r²SCAN+rVV10 predicts that a surface Ir atom (bonded to 9 Ir, and to C of the adsorbate; 0.1 Å above the adsorbate-free surface's top heavy atom) beside intact adsorbed RuCp2 on bare Ir(111) (coverage 0.98 per nm²) (remark: partly dissociated, with a bond stretched by over 18%; at best metastable, as a reacted form is lower) has a shortest Ir-Ir bond distance of 2.70 Å, a longest Ir-Ir bond distance of 2.78 Å and a surface–adsorbate Ir–C bond length of 2.10 Å.

LDA on r²SCAN+rVV10 geometries predicts that a free-standing (111) film of 6 cation layers cut from monoclinic (P21/c) Hf0.5Zr0.5O2 (Hf and Zr in alternate planes, bare, doped with 1 Si for Hf per 49 Å² cell, dopants in the second cation layer) (remark: not checked against measurements) has a Si solution energy E_sol (α-cristobalite as source, monoclinic HfO2 as by-product) of 1.333 eV per Si and a doping-induced change in the vacuum level difference (dopant-side surface minus opposite surface) of -0.02 eV.